tetragonal Li3PuN3 in #139 by HSE06 => calculated bandgap energy 1.3 eV
orthorhombic MoNiB in #62 by r2SCAN => ħω_p 3.02 eV, rms band velocity at the Fermi level 2.43 ×10⁵ m/s, ρ·λ 14.3 ×10⁻¹⁶ Ω m², ωp,min 3.01 eV, largest intraband plasma frequency 3.03 eV, resistivity–mean free path product along the best axis 13.7 ×10⁻¹⁶ Ω m²
monoclinic CaEu2ReO6 in #14 by r2SCAN => Ca 3d partial density of states at the Fermi level per eV per Ca atom 0.041, Eu 5d partial density of states at the Fermi level per eV per Eu atom 0.069, Eu 4f partial density of states at the Fermi level per eV per Eu atom 1.79, Re 5d partial density of states at the Fermi level per eV per Re atom 1.25, O 2p partial density of states at the Fermi level per eV per O atom 0.15
monoclinic InTi2Cl8 in #12 by r²SCAN+U+rVV10 => me* (DOS) 13 m0, effective density of states at the conduction band edge at 300 K 1.1e+21 cm⁻³, separation between the lowest conduction band and the next one of the same spin 0.75 eV, mh* 24 m0, density of states effective mass of holes 12 m0, valence-band effective DOS at 300 K 1e+21 cm⁻³
tetragonal CuInGeS4 in #82 by r2SCAN => principal EFG component Vzz at the S site -13.1 ×10²¹ V/m², sulfur electric field gradient (EFG) asymmetry parameter 0.82, absolute value of the nuclear quadrupole coupling constant of sulfur 21.9 MHz, highest nuclear quadrupole resonance frequency of sulfur 12.1 MHz
monoclinic Sr2LuIrO6 in #14 by r2SCAN => bulk modulus K 158 GPa
monoclinic Hg3H2As2O8 in #15 by r²SCAN+rVV10 => average volume per atom 13 A^3/atom
rhombohedral YMg2Cr3S8 in #166 by r2SCAN => ⟨q_Bader⟩(Y) 2.03 e, ⟨q_Bader⟩(Mg) 1.68 e, ⟨q_Bader⟩(Cr) 1.44 e, ⟨q_Bader⟩(S) -1.22 e